{"formula": "trigonal PtSeTe(11-20) surface", "sg": "#156", "case": "9.8 Å slab", "xc": "DFT-PBEsol", "γ_surf [J m-2]": 0.95}
{"formula": "monoclinic Fe2Pt3Ni(001) surface", "sg": "#10", "case": "6.6 Å slab", "xc": "SevenNet-0 (machine-learned potential)", "γ_surf [J m-2]": 1.53}